First-principles data

According to HSE, interstitial C near the interface of amorphous HfO2 on amorphous InGaZn4O7 (1.1 Å into the amorphous InGaZn4O7 from interface 2, bonded to 3 O at charge +4, bonded to 1 In + 2 O at charge 0) (remark: one site in one model; shallow levels aren't counted; its depth differs with its charge) has a stable charge state across the a-InGaZn4O7 band gap of 4 e.